Calculated properties

1. α-GaN, nearest-neighbor Fe_Ga–In_Ga pair, net spin 4 μB at charge +1 and 5 μB at charge 0: DD-r2SCAN donor level (0/+1) above Ev 0.20 eV, donor ionization energy (0/+1) 3.49 eV
2. ordered Hf0.5Zr0.5O2 (space group Pc), point defect Ti_Hf, net spin 1 μB at charge +1 and 0 μB at charge 0: DD-r2SCAN (remark: the same atoms are lower as another defect; the host itself traps this carrier about as well) donor level (0/+1) above Ev 0.93 eV, donor ionization energy (0/+1) 5.40 eV
3. α-quartz SiO2 (space group P3221), nearest-neighbor P_Si–V_Si pair, net spin 2 μB at charge +1 and 1 μB at charge 0: r²SCAN (remark: this method missed its lab check) donor level (0/+1) above Ev 1.64 eV, donor ionization energy (0/+1) 4.97 eV
4. ZrSiO4 (space group I41/amd), Be on Si's site: HSE06 (remark: the host's gap may be too narrow) double acceptor level (-2/-1) above Ev 1.58 eV, double acceptor level (-2/-1) below Ec 4.88 eV
5. alpha-MoTe2, point defect Ti_i: DD-RSH-CAM (remark: a lower state may be missing; less sure for a partly filled d or f shell; a charge may not be stable; this method missed its lab check) transition level (0/+2) above Ev 0.27 eV, transition level (0/+2) below Ec 0.87 eV, double acceptor level (-2/-1) above Ev 1.09 eV, double acceptor level (-2/-1) below Ec 0.05 eV
6. cubic La2O3, point defect C_La, on the 24d site with 6 O neighbours at a mean 2.45 Å: DD-RSH-CAM (remark: r2SCAN misplaces the host's 4f levels; a lower state may be missing; the host's gap may be too wide; this method missed its lab check) transition level (-1/+1) above Ev 4.63 eV, transition level (-1/+1) below Ec 1.58 eV
7. orthorhombic Sb2Se3, point defect C_Sb, on the 4c site with 5 Se neighbours at a mean 2.84 Å: DD-RSH-CAM (remark: a charge may not be stable; this method missed its lab check) acceptor ionization energy (-1/0) 1.26 eV, acceptor level (-1/0) below Ec 0.11 eV
8. Co_Zr in free-standing monolayer 1T-ZrSe2: r2SCAN+rVV10 + SOC (remark: depends on the cell's size; a carrier spreads over the cell; such values missed their lab check) acceptor ionization energy (-1/0) 0.16 eV, acceptor level (-1/0) below Ec 0.53 eV, absolute (0/-1) transition level (vacuum level = 0) -5.67 eV
9. monoclinic HfO2, nearest-neighbor Sc_Hf–Cu_i pair, in its lowest form at each charge: r²SCAN (remark: not checked against measurements) double donor level (+1/+2) above Ev 0.57 eV, pressure coefficient of the (+2/+1) transition level relative to the valence band maximum -1 meV/GPa, pressure derivative of the (+2/+1) level depth below the conduction-band minimum 7 meV/GPa
10. HfSiO4 (space group I41/amd), nearest-neighbor Ti_Hf–H_i pair, in its lowest form at each charge: HSE06 (remark: the pair may not be bound; not checked against measurements) transition level (-2/0) above Ev 5.26 eV, pressure coefficient of the (0/-2) transition level relative to the valence band maximum 7 meV/GPa, pressure derivative of the (0/-2) level depth below the conduction-band minimum 17 meV/GPa
11. diamond-cubic Ge, nearest-neighbor Si_Ge–H_i pair, in its lowest form at each charge: HSE06 transition level (-1/+1) above Ev 0.29 eV, pressure coefficient of the (+1/-1) transition level relative to the valence band maximum -28 meV/GPa, pressure derivative of the (+1/-1) level depth below the conduction-band minimum 79 meV/GPa
12. 3C-SiC (space group F-43m), point defect Zn_Si, net spin 2 μB at charge 0 and 1 μB at charge -1: HSE06 acceptor ionization energy (-1/0) 0.80 eV, acceptor level (-1/0) below Ec 1.43 eV
13. interstitially incorporated Ir in amorphous Ta3N5, mean over cells' lowest sites: r²SCAN (remark: not checked against measurements; a learned potential made the glass; charge or spin leaves the guest in some cells; a charge between them is left out, as it didn't stay on the guest) transition level (-1/+1) above Ev 1.36 eV
14. zinc-blende GaAs (space group F-43m), Zn on Ga's site next to a vacancy of Ga, net spin 1 μB at charge -1 and 0 μB at charge -2: DD-r2SCAN (remark: the same atoms are lower as another defect; the spin is unsure; the pair isn't bound at some charges) double acceptor level (-2/-1) above Ev 0.53 eV, double acceptor level (-2/-1) below Ec 0.82 eV
15. an adatom of Au on free-standing monolayer WS2 (2H) under 2% biaxial tension: HSE06 (remark: the carrier is lower when delocalised; such values missed their lab check) acceptor ionization energy (-1/0) 2.18 eV, acceptor level (-1/0) below Ec -0.30 eV, absolute (0/-1) transition level (vacuum level = 0) -3.85 eV
16. ordered Mg0.125Zn0.875Se (space group F-43m), point defect Ru_i, an ordered alloy: G₀W₀@r2SCAN + r2SCAN relaxation energies (remark: a lower state may be missing; less sure for a partly filled d or f shell; the host's gap may be too narrow; not converged with the cell's size; not checked against measurements) double donor level (+1/+2) above Ev 1.27 eV